According to r²SCAN, an O atom (bonded to 1 In and 3 Zn; 2.82 Å from the defect) at interstitial H (charge -1; as H on metal; nearest metals Zn at 1.7 Å, In at 1.8 Å, Zn at 2.7 Å, Zn at 2.8 Å and Zn at 3.0 Å) in amorphous phase of In-Ga-Zn-O with 2:1:3 cation stoichiometry (remark: not checked against measurements; a learned potential made the glass; usually not the lowest form at this charge; includes a lasting rearrangement of the glass; without the cell's charged background, about 0.2 eV higher per unit of positive charge; with the core hole its sign may differ) has an initial-state O 1s binding-energy shift (relative to its element's mean in the defect-free film) of -0.24 eV and an initial-state O 1s binding-energy shift (relative to the same atom without the defect) of -0.07 eV.
At the HSE06 on r2SCAN geometries level, aluminum on the zinc sublattice at a threading edge dislocation with b = 1/3⟨11-20⟩ in hexagonal ZnO (zinc(II) oxide) in #186 (Burgers vector 1/3⟨11-20⟩, line along [0001], glide plane (1-100), core structure: 8 ring, one defect per 10.4 Å of line) (remark: the same calculation in r2SCAN missed its lab check in Si) shows a binding energy to the dislocation (positive if they attract, Fermi level 0.21 eV above the valence band) of 0.44 eV and a binding energy to the dislocation (positive if they attract, Fermi level 2.45 eV above the valence band) of 0.44 eV.